Simulation summary

We ran r²SCAN on HfSi2 in Cmcm (C49 structure, axes c < a < b, in tension along [010], other stresses relaxed) and found that its Young's modulus (at small strain) is 161 GPa. When CoFe in Pm3̄m, cubic (under uniaxial tension along [110], all other stress components relaxed) is calculated with PBEsol, the Young's modulus (at small strain) is 273 GPa.